Computed values

(0001) 9R copper surface, 12.4 Å film; r2SCAN; density of electronic states g(E) within roughly 0.2 eV on either side of the Fermi level 0.309 states/eV per atom
calcium hexafluorotitanate (R-3), neutral V_Ca center, 32-atom cell; TASK; M_tot per cell 2 μ_B; maximum spin magnetic moment on a single atom 0.210 μ_B
Sc2RhGa3 (P63/mmc), (10-10) surface, 4.5 Å film; r2SCAN+rVV10; surface energy 1.6 J m⁻²
Ir8Cu (I4/mmm); PET-OMAD-S (machine-learned potential); E_form 0.1 eV per atom
MnAl6Si2 (P-62m); PBEsol+SOC; density of electronic states g(E) within roughly 0.2 eV on either side of the Fermi level 0.337 states/eV per atom
TiAl2 (Cmmm); HISS; density of electronic states g(E) within roughly 0.4 eV on either side of the Fermi level 0.314 states/eV per atom
(100) YNi2SiP surface (I4mm), 7.7 Å film; MS-B86bl (remark: doubtful: it includes the strain energy of another functional's geometry); surface energy 1.7 J m⁻²
(10-10) Zr2Ge surface (P-62m), 12.8 Å film; LDA (remark: doubtful: it includes the strain energy of another functional's geometry); surface energy 2.1 J m⁻²